Simulation summary

At the LDA level, KRb3Tl2I6 [#5] shows an energy of mixing from K2TlI3 and Rb2TlI3 in the Immm structure of 0.820 meV/atom.
At the optB86b-vdW level, KRbTlI3 [#15] (remark: doubtful: it includes the strain energy of another functional's geometry) shows an energy of mixing from K2TlI3 and Rb2TlI3 in the Immm structure of 0.952 meV/atom.